First-principles data

Formula; Case; Theory; Remark; ε(+1/0) above the valence band of orthorhombic-phase Hf0.5Zr0.5O2 [eV]
an O vacancy with added H near the interface of orthorhombic Hf0.5Zr0.5O2(100) on amorphous SiO2; 0.7 Å into the orthorhombic Hf0.5Zr0.5O2 from interface 1; HISS; "one site in one model; the same calculation in HSE06 missed its lab check"; 5.89